Calculated properties

DFT-r2SCAN run on amorphous Ga-Zn oxide (Ga:Zn = 5:1), Ga atom (bonded to 5 O; to 4 O without the defect; 2.43 Å from the defect) at interstitial H (charge -1; as a hydroxyl; nearest metals Ga at 2.4 Å, Ga at 2.5 Å, Ga at 2.9 Å, Ga at 3.0 Å and Ga at 3.2 Å) (remark: not checked against measurements; a learned potential made the glass; metals trap two of the electrons; includes a lasting rearrangement of the glass; without the cell's charged background, about 0.2 eV higher per unit of positive charge; with the core hole its sign may differ) finished: Ga 1s binding energy shift without final-state effects, relative to the Ga average in the defect-free film = 0.08 eV, change in the atom's initial-state Ga 1s binding energy on introducing the defect = -0.30 eV